Simulation summary

DFT-PBE gives BCoFe2 (space group I-4, no. 82) a density of 7.87 g/cm^3, a ΔE vs. competing phases of 30 meV per atom, an atomisation energy per atom of 5.49 eV/atom and a D(EF) of 0.77 per eV per atom.
r2SCAN+rVV10 gives calcite-type VBO3 (space group R-3c) a density of 4.11 g/cm^3 and an atomisation energy per atom of 6.64 eV/atom.
r2SCAN+rVV10 predicts that BeMn2Ni2 (space group I4/mmm, no. 139) has a density of 7.24 g/cm^3, a ΔE vs. competing phases of 29 meV per atom, an atomisation energy per atom of 4.40 eV/atom and a D(EF) of 0.39 per eV per atom.
DFT (LDA) gives delta-uranium trioxide a density of 6.87 g/cm^3. As measured, it has a density of 6.7 g/cm³ (δ, cubic).
r2SCAN+rVV10 predicts that NaIn2Cl3 (space group I4/mmm) has a density of 3.52 g/cm^3, a ΔE vs. competing phases of 66 meV per atom and an atomisation energy per atom of 3.04 eV/atom.
DFT-r2SCAN gives B4CrNb (space group P6/mmm, no. 191) a density of 6.04 g/cm^3, a ΔE vs. competing phases of -11 meV per atom, an atomisation energy per atom of 6.36 eV/atom and a D(EF) of 0.25 per eV per atom.
DFT-r2SCAN predicts that L21 Fe2CoGa (space group Fm-3m) has a density of 8.27 g/cm^3, a ΔE vs. competing phases of 130 meV per atom, an atomisation energy per atom of 4.28 eV/atom and a D(EF) of 0.64 per eV per atom.
DFT-r2SCAN predicts that LiP (lithium monophosphide) (space group Pna21, no. 33) has a density of 1.96 g/cm^3 and an atomisation energy per atom of 3.02 eV/atom. Experimentally, LiP (LiAs type, P21/c) has a density of 2.022 g/cm³ (single crystal, X-ray density, X-ray diffraction).
DFT-r2SCAN predicts that Co5Li (space group C2/m, no. 12) has a density of 7.66 g/cm^3, a ΔE vs. competing phases of 63 meV per atom, an atomisation energy per atom of 4.14 eV/atom and a D(EF) of 0.68 per eV per atom.
DFT-r2SCAN predicts that Al2C3N6 (space group C2/m, no. 12) has a density of 2.48 g/cm^3, a ΔE vs. competing phases of 96 meV per atom and an atomisation energy per atom of 5.84 eV/atom.
r2SCAN+D3 gives Cu2KS4V (space group Ama2, no. 40) a density of 3.37 g/cm^3 and a ΔE vs. competing phases of -8 meV per atom.
DFT-r2SCAN gives CdGe2P2 (space group P1, no. 1) a density of 4.70 g/cm^3, a ΔE vs. competing phases of 21 meV per atom and an atomisation energy per atom of 3.24 eV/atom.